| compound | case | theory | remark | result |
|---|---|---|---|---|
| a vacancy of B beside O on N's site in free-standing monolayer h-BN | - | rev-vdW-DF2 | the conduction band edge is a weakly bound state; such values missed their lab check | trap depth Ec − Et (0/-) 2.51 eV |
| tetragonal perovskite barium titanium oxide | chlorine replacing oxygen, at the 1b Wyckoff position with 2 Ti nearest neighbours, average distance 2.05 Å | hybrid DFT (HSE06) | the perfect host is probably unstable at 0 K; the host's gap is unsure; this method missed its lab check | trap depth Ec − Et (+/0) 0.15 eV |
| tetragonal stannous oxide | silicon replacing tin | hybrid DFT (HSE06) | an unsure finite-size correction; a less sure level; a charge may not be stable; this method missed its lab check | trap depth Ec − Et (2+/+) 0.12 eV; trap depth Ec − Et (+/0) 0.07 eV |
| interstitial H in amorphous In-W oxide (In:W = 14:1) | 156-atom sample no. 4 | hybrid DFT (HSE06) | a learned potential made the glass; not checked against measurements; the RPA puts such levels lower in energy | position of the (+1/-1) defect level below the bottom of the conduction band (energetically most favourable site for each charge, hydride centres only at -1) -1.17 eV |
| F on O's site in amorphous Ga-Zn oxide (Ga:Zn = 2:1) | at an O site originally bonded to Ga at 1.84 Å, Ga at 1.88 Å, Zn at 1.96 Å | hybrid DFT (HSE06) | a learned potential made the glass; not checked against measurements; one site in one model; one of its charges may have a lower form; includes a lasting rearrangement of the glass | trap depth Ec − Et (+/-) -0.47 eV |
| H at an interstitial site in amorphous Sn-Zn oxide (Sn:Zn = 1:1 at. ratio) | 155-atom supercell, sample 4 | hybrid DFT (HSE06) | a learned potential made the glass; not checked against measurements; the RPA puts such levels lower in energy | position of the (+1/-1) defect level below the bottom of the conduction band (energetically most favourable site for each charge, hydride centres only at -1) -1.10 eV; Ec − E(+1/-1), lowest-energy site for each charge state -0.51 eV |
| single hydrogen atom at an oxygen vacancy site in amorphous In-W-Zn oxide, cation ratio In:W:Zn = 3:1:2 | mean value over the sites | DFT (r2SCAN) | a learned potential made the glass; not checked against measurements; the RPA puts such levels lower in energy; single trapped electrons weren't searched, and may be lower in hybrids; at some sites another trap is over 1 eV lower | trap depth Ec − Et (+/-) -0.36 eV; +1/-1 defect level depth below the conduction band edge (positive = below EC), after any hop to a lower-energy site in each charge state -0.52 eV |
| amorphous gallium zinc oxide (1:5 Ga:Zn) with one O replaced by N | O site originally coordinated by four Zn atoms at 1.85, 1.94, 2.02 and 2.44 Å | HISS | a learned potential made the glass; not checked against measurements, and a related check on crystals missed; one site in one model; includes a lasting rearrangement of the glass | trap depth Ec − Et (+/-) 1.07 eV |
| interstitial O₂ in an amorphous In–Ga–Zn oxide with atomic ratio In:Ga:Zn = 5:1:3 | mean of void-adjacent sites | hybrid DFT (HSE06) | a learned potential made the glass; not checked against measurements, and a related check on crystals missed | trap depth Ec − Et (0/2-) 0.37 eV; trap depth Ec − Et (0/-) 0.59 eV |
| H at an interstitial site in amorphous In-Hf-Zn oxide (In:Hf:Zn = 3:1:2 at. ratio) | 145-atom supercell, sample 2 | DFT (r2SCAN) | a learned potential made the glass; not checked against measurements; the RPA puts such levels lower in energy; the trap may ionise in a larger cell | Ec − E(+1/-1), lowest-energy site for each charge state -0.83 eV |
| O at an interstitial site in amorphous In-Ga-Zn oxide (In:Ga:Zn = 2:1:2 at. ratio) | site where it relaxes to a peroxide ion in the 0 charge state, with one O coordinated to Zn at 1.94 and 1.95 Å and the other to Ga at 1.90 Å and Zn at 2.10 Å | HSE06 (relaxed in HSE06) | a learned potential made the glass; not checked against measurements, and a related check on crystals missed; one site in one model; includes a lasting rearrangement of the glass; a lower form of another sort isn't counted | trap depth Ec − Et (0/-) 0.18 eV; trap depth Ec − Et (-/2-) 1.30 eV; trap level Et − Ev (0/-) 2.12 eV; trap level Et − Ev (-/2-) 0.99 eV |
| H at an interstitial site in amorphous In-Si oxide (In:Si = 14:1 at. ratio) | average over samples | hybrid DFT (HSE06) | a learned potential made the glass; not checked against measurements; the RPA puts such levels lower in energy | position of the (+1/-1) defect level below the bottom of the conduction band (energetically most favourable site for each charge, hydride centres only at -1) -1.35 eV |